{"formula": "bare m-ZrO₂(1̄11) surface", "case": "Hf atom (bonded to 4 N, and to 2 O of the surface) of intact adsorbed Hf(NMe2)4, coverage 0.75 per nm²", "xc": "HSE06 ΔSCF on r2SCAN+rVV10 geometries", "remark": "not checked against measurements; less sure for a transition metal in a compound", "Hf 4f7/2 core-level binding energy shift relative to hafnium bonded to 4 nitrogen atoms in gas-phase tetrakis(dimethylamido)hafnium [eV]": 0.21}
{"formula": "alpha-Al2O3", "sg": "R-3c", "case": "C on O's site next to a vacancy of O, in its lowest form at each charge", "xc": "DD-r2SCAN", "remark": "its two charges lie on unlike sites or axes; not checked against measurements", "ε(+/2+) − Ev [eV]": 3.80, "d(ET − EV)/dp, +2/+1 level [meV/GPa]": 21, "pressure derivative of the (+2/+1) level depth below the conduction-band minimum [meV/GPa]": 30}
{"formula": "polar orthorhombic (Pca21) ZrO₂ with Sr on 3.12% of the cation sites and compensating vacancies on 1.56% of the O sites", "case": "clamped to the polar phase's (001) plane at -1% biaxial strain, in its own lowest orientation, one quasi-random Zr31SrO63 cell", "xc": "DFT (r2SCAN)", "remark": "not checked against measurements", "energy relative to the polar orthorhombic Pca2_1 film [meV per formula unit]": 0.0}
{"formula": "amorphous Ga₂O₃", "case": "H atom (of a hydroxyl; nearest O at 1.044 and 1.43 Å; its O has Ga at 1.84 Å (which has 4 O), Ga at 1.94 Å (3 O)) at interstitial H (charge -1; as a hydroxyl; nearest metals Ga at 2.5 Å, Ga at 2.6 Å, Ga at 2.6 Å, Ga at 2.7 Å and Ga at 3.0 Å)", "xc": "HSE06 on r2SCAN geometries", "remark": "such values missed their lab check, which had only other elements; a learned potential made the glass; metals trap two of the electrons, and in HSE06 such forms are almost never as stable as charge +1", "nuclear quadrupole coupling constant C_Q of ²H [MHz]": 0.115, "asymmetry ηQ of the quadrupole coupling tensor": 0.11}